DFT results

- AuScHg (P6_3/mmc, hexagonal): DFT-LDA (remark: doubtful: it includes the strain energy of another functional's geometry) energy relative to the P-62m structure -33.46 meV/atom
- YNiIn (C2/m): LDA (VWN) (remark: doubtful: it includes the strain energy of another functional's geometry) energy relative to the P-62m structure 31.26 meV/atom
- PdYMg (Pnma, orthorhombic): SCAN (remark: doubtful: it includes the strain energy of another functional's geometry) energy relative to the P-62m structure 1.92 meV/atom
- MgAgAs-type SnAuSc: PET-MAD-S 1.6 (machine-learned potential) energy relative to the P-62m structure -188.4 meV/atom